Simulation summary

Crystal, Case, Theory, Remark, "Adsorption energy for molecular (undissociated) adsorption, negative if favourable [eV]"
amorphous SiO2 with 4.1 OH/nm², "Mo(CO)6 adsorbed on a full inhibitor layer of 2,2,6,6-tetramethyl-3,5-heptanedione (enol) (bound by Hthd + OH* → C11H19O2* + H2O; 1.4 per nm²), less one molecule per cell,, 1.45 nm² cell", HSE06-D3(BJ)//r²SCAN+rVV10, not checked against measurements; one patch of a glass that a learned potential made; the slab has a lower form, -0.92